DFT results

Task: estimate the r²SCAN result for Ag incorporated on the C sublattice (Ag_C) in hexagonal V2AlC (P63/mmc).
Answer: magnetic moment of Ag 0 μB, relaxation volume 22.1 Å³, shortest Ag-V distance 2.28 Å and shortest Ag-Al distance 2.81 Å

Q: What does r²SCAN give for an added Ag atom in NbB2 (P6/mmm) (having taken the site of one B, which it pushed off)?
A: The magnetic moment of Ag is 0 μB, the relaxation volume is 25.2 Å³, the shortest Ag-B distance is 2.04 Å and the shortest Ag-Nb distance is 2.62 Å.